Simulation summary

| compound | symmetry | method | remark | ZnTe–ZnSe mixing energy (R$\bar{3}$m endmembers as reference) [meV/atom] |
|---|---|---|---|---|
| Zn$_4$Te$_3$Se | R$\bar{3}$m, rhombohedral | sX-LDA | doubtful: it includes the strain energy of another functional's geometry | 7.481 |